First-principles data

amorphous SiO2 with 4.1 OH per nm², etch step (*O)SiF3 + HF(g) → *OH + SiF4(g) (HF breaking the last Si-O back bond; once the site has reacted with 1 HF), at a site where one Si atom starts bonded to F at 1.56, F at 1.57, F at 1.57, O at 1.59 Å, 1.45 nm² cell by rev-vdW-DF2//r2SCAN+rVV10 (remark: r2SCAN+rVV10 missed its lab check on barriers; one patch of a glass that a learned potential made; one site of one small amorphous model; the saddle covers only part of the step; the surface is metastable, as it has a lower form) → reaction barrier with respect to the adsorbed reactant 1.39 eV, apparent activation barrier relative to the separated reactants 0.70 eV, reverse reaction barrier with the products still adsorbed 1.03 eV
SiHF2* → SiHF* + F* on the Si-terminated Mo3Si(110) surface by rev-vdW-DF2 (remark: this method missed its lab check) → transition-state energy relative to the adsorbed reactant 0.46 eV
diamond cubic Si in Fd-3m, In on Si's site next to interstitial Li, in its lowest form at each charge by DFT-r2SCAN → relaxation volume in charge state 0 17.0 Å^3, slope of the defect formation energy versus biaxial strain in the (001) plane (tensile positive) for charge state 0 -130 meV/%, rate of change of the formation energy with uniaxial-stress tensile strain along [110], q = 0, lowest value over orientations -70 meV/%, maximum ∂E_form/∂ε over orientations, uniaxial tension along [110] with lateral relaxation, charge state 0 -52 meV/%
cubic NaAg2 in #227, structure optimized with r2SCAN by LAK → ρ₀λ product (constant mean free path approximation) 13.3 ×10⁻¹⁶ Ω m²
gas-phase reaction CF4 → CF3 + F by a collision-limit estimate on ωB97M(2)//PBE0-D3(BJ) (remark: not checked against measurements) → upper-limit estimate of log10(k∞ / s⁻¹) at T = 200 °C -41.1, upper-limit estimate of log10(k∞ / s⁻¹) at T = 300 °C -30.7, upper-limit estimate of log10(k∞ / s⁻¹) at T = 400 °C -23.4
hydroxylated monoclinic HfO2(-111), with 2.3 terminal OH and 2.3 bridging OH per nm², reaction (O)2Hf(NMe2)2* + H2O → (O)2Hf(NMe2)(OH)* + HNMe2 (co-reactant's ligand exchange; following O-H* + Hf(NMe2)4 → O-Hf(NMe2)3* + HNMe2 and then O-H* + O-Hf(NMe2)3* → (O)2Hf(NMe2)2* + HNMe2; the grafted Hf is bonded to four O of the surface), 1.31 nm² cell by HSE06-D3(BJ)//r2SCAN+rVV10 (remark: r2SCAN+rVV10 missed its lab check on barriers; the barrier may be largely the molecule's release from another site) → activation energy with respect to the adsorbed reactant 0.85 eV, relative energy of the transition state (zero = separated reactants) -0.58 eV, reverse activation barrier measured from the adsorbed final state 1.02 eV, ΔE‡_overall, largest rise from any state to a subsequent one, desorption step included 1.22 eV
Σ9 (221)[1-10] symmetric tilt grain boundary in bcc W by DFT-PBEsol (remark: the same calculation in r2SCAN missed its lab check) → σGB (grain boundary energy) 2.772 J m⁻²
dissociative attachment process e + TiF(NH3) → F⁻ + Ti(NH3) in the gas phase by B2GP-PLYP-D3(BJ)//ωB97X-D3(BJ) (remark: not checked against measurements; a ground state's spin is unsure) → thermochemical threshold at 0 K 2.69 eV
gaseous GeHFCl2, name: dichlorofluorogermane by CCSD(T)//ωB97X-D3(BJ) (remark: not checked against measurements) → IE_ad 11.53 eV, electron affinity (adiabatic) 1.14 eV, vertical detachment energy of the anion 3.18 eV
short-circuited LaNiO3(001)/ZrO2(001)/LaNiO3(001) capacitor with a polar Pca2_1 film and LaO-terminated electrodes, 8 cation planes thick, cubic perovskite LaNiO3 strained to fit the film, abrupt single-domain model, polarization counted from cubic fluorite by HSE06 band edges on the r2SCAN+rVV10 line-up (remark: this method missed its lab check; the electrode is strained by up to 5.7%; an electrode reconstructed) → φBn at the interface where P points from the electrode into the film 3.10 eV, Φn (P pointing toward the interface) 2.79 eV, φBp at the interface where P points from the electrode into the film 2.40 eV, hole Schottky barrier height with polarization pointing toward the interface 2.72 eV
Al(CH3)3 adsorbed on Al-terminated θ-CuAl2(001) precovered with 2.2 dmap per nm², 1.83 nm² cell, dmap: 1-dimethylamino-2-propoxide by r2SCAN+rVV10//rev-vdW-DF2 (remark: the same calculation in rev-vdW-DF2 missed its lab check on clean surfaces; the surface itself rearranges) → binding energy to the surface (negative if bound) -1.28 eV
GaAs in #216, ordered Ge-for-Ga substitution (1 per 8 Ga sites), electrically neutral F-43m cell of Ga7GeAs8, tensile test along [111], fully relaxed apart from the imposed strain by DFT-r2SCAN → Ga-As bond length (most elongated bond of this type) under a tensile strain of 12.5% 2.746 Å, Ga-As bond length (most elongated bond of this type) under a tensile strain of 15% 2.840 Å, Ga-As bond length (most elongated bond of this type) under a tensile strain of 16.7% 2.932 Å, Ga-As bond length (most elongated bond of this type) under a tensile strain of 17.5% 2.975 Å, Ga-As bond length (most elongated bond of this type) under a tensile strain of 18.8% 3.040 Å, Ga-As bond length (most elongated bond of this type) under a tensile strain of 20% 3.152 Å
HfF4(100), reaction Hf* + 4 F* + SiH4(g) → Hf vacancy + HfHF3(g) + SiH3F(g) at a top Hf atom (originally bonded to 6 F), cell area 1.52 nm² by r2SCAN+rVV10 (remark: this method missed its lab check on which materials etch) → overall reaction energy per atom removed 4.65 eV
OH-terminated bixbyite In2O3(111) with a bridging OH density of 3.4 nm⁻², surface O atom (bonded to 3 In, and to Hf of the adsorbate; 0.6 Å below the adsorbate-free surface's top heavy atom) beside the adsorbed product of the step O-H* + Hf(NEtMe)4 → O-Hf(NEtMe)3* + HNEtMe, adsorption density 0.56 nm⁻² by HSE06 ΔSCF on r2SCAN+rVV10 geometries (remark: its lab check passed, but had no case like this; the product may have lower forms) → O 1s BE (vs. E_vac of the adsorbate-free surface, one-point calibration to experiment) 533.69 eV, O 1s CLS relative to the substrate component -0.14 eV
exchange reaction HfCl4(g) + Si2H6(g) → HfHCl3(g) + SiH3SiH2Cl(g) by transition-state theory with Eckart tunneling on PBE0-D3(BJ)//ωB97X-D3(BJ) (remark: not checked against measurements) → decadic logarithm of the reaction rate constant in cm³ per molecule per second at 100 °C in the high-pressure limit -29.2, decadic logarithm of the reaction rate constant in cm³ per molecule per second at 200 °C in the high-pressure limit -26.1, decadic logarithm of the reaction rate constant in cm³ per molecule per second at 300 °C in the high-pressure limit -24.0, decadic logarithm of the reaction rate constant in cm³ per molecule per second at 400 °C in the high-pressure limit -22.5
atomic H adsorbed on Rh(111) precovered with 2.5 (EtCp) per nm², 1.57 nm² cell by RPBE//rev-vdW-DF2 (remark: the same calculation in rev-vdW-DF2 missed its lab check on clean surfaces; the clean surface's cell may differ in width) → change in adsorbate binding energy from the clean surface (positive = weakened, negative = strengthened) 0.16 eV